Computed values

[r²SCAN] C on Si's site with added H near the interface of nitrided SiO2 on the polar faces of 4H-SiC, 3.2 Å into the 4H-SiC from interface 1 (4H-SiC Si face (0001), SiO2 nitrided) (remark: one site in one model; not checked against measurements): Eb (positive = bound) vs. H_i at 4.9 Å depth in 4H-SiC, EF = E_CBM of 4H-SiC = 2.31 eV